compound; symmetry; system; theory; remark; highest Γ-point phonon frequency [cm-1]
Hf2AgIn; No. 123; -; PET-OMat-S (machine-learned potential); without LO-TO splitting; 155
In2AlNAs2; P3m1; -; PET-OMAD-S (machine-learned potential); without LO-TO splitting; 497
SrMg2H6; No. 123; pressurized to 4 GPa; MACE-MPA-0 (machine-learned potential); without LO-TO splitting; 1947
ordered W0.5Mo0.5Al5; No. 149; -; PET-OMat-S (machine-learned potential); without LO-TO splitting; 392
PbInFeF6; No. 156; -; PBE0; without LO-TO splitting; 531
In5SnSb3Te; No. 1; under uniaxial strain of -3.6% in the [010] direction; DFT-r2SCAN; without LO-TO splitting; 193
HfGe2; Cmcm; -1.5% biaxial strain in the (001) plane; DFT-r2SCAN; without LO-TO splitting; 241
ordered Cd0.75Zn0.25Se; No. 38; -; PET-OMat-S (machine-learned potential); without LO-TO splitting; 183
Sr2CuZnO4; No. 123; with the lattice vectors of Ba2CuZnO4; SevenNet-l3i5 (machine-learned potential); without LO-TO splitting; 695
ZrMoCN; No. 174; -; MACE-MPA-0 (machine-learned potential); without LO-TO splitting; 600
SrCaAuSb; No. 216; -; DFT-HSE06; without LO-TO splitting; 149
Sn3SSe5; No. 146; applied [1-100]–[11-20] shear of +1.2%; rVV10; without LO-TO splitting; 260